Computed values

Cu5AgNi2 in C2/m (-2% equibiaxial strain in (010)) was studied in DFT-r2SCAN, where its density of states within about 0.2 eV of the Fermi level equals 0.463 states/eV per atom, its spin polarisation near the Fermi level equals -26.85 %, its largest spin moment on one atom equals 0.409 μB and its mean in-plane stress, positive in tension equals -5.434 GPa. CuSr in P6_3/mmc was studied in optPBE-vdW, where its density of states within about 0.2 eV of the Fermi level equals 0.569 states/eV per atom.